Calculations on the (100) surface of Mg2TeO5 (C2/c) with DFT (r2SCAN) yield a surface energy of 1.10 J/m2.